Compound, Symmetry, Case, Theory, Remark, Electron work function [eV]
ordered Hf0.5Ti0.5Ni, -, "film with its surfaces parallel to the (11-20) planes, thickness: approx. 8 Å, indexing: ordered cell, substitution: Pd for outermost Ni", HSE06, -, 4.1
Ru2CsAs2, #139, "(101) surface, slab thickness = 7.7 Å", MGGAC, -, 3.9
Sn2Ir2Ba, #139, "(101) surface, slab thickness = 4.2 Å", TM, -, 4.2
CuNiMo, #187, "(11-20) surface, slab thickness = 10.2 Å", HSE06, -, 4.6
RuMo2Nb3, #65, "(010) surface, slab thickness = 13.5 Å", PBEsol, -, 4.4
Ru2NbTi, #123, "(110) surface, slab thickness = 8.6 Å", PBEsol, -, 4.5
Mn3TaTi2, #123, "(110) surface, slab thickness = 8.4 Å", r²SCAN, doubtful, 4.7
GaZnZr4C2, #187, "(11-20) surface, slab thickness = 4.9 Å", PBEsol, -, 3.4
Sc3As2S, -, "film with its surfaces parallel to the (010) planes, slab thickness of about 8 Å", HSE06, -, 3.3
ordered Zr0.5Ti0.5Ge0.5Si1.5, #5, "(100) surface, slab thickness = 6.5 Å", PBEsol, -, 4.2
BaAu3Si, R3m, "(11-20) surface, 13.5 Å film", PBEsol, "doubtful: the cells may differ in a second way, such as a distortion that only some of them made, so their differences needn't come from the stated change", 3.9
FeSb2, Pnnm, "(001) surface, 6.2 Å film", r²SCAN, doubtful, 4.3
CuPd2Hf, #59, "(100) surface, slab thickness = 9.1 Å", OFR2, -, 4.4
Bi2Te3, -, "neutral Bi vacancy (6-fold site) in a sheet, 30-atom cell", MS1, doubtful, 4.1
CrB-type YGe, Cmcm, "(110) surface, 15.8 Å film", mBEEF, -, 2.4
CuNiO2, -, "(100) film, about 7 Å thick (on the ordered crystal's own axes), with Li for the outermost Cu", PBEsol, -, 4.7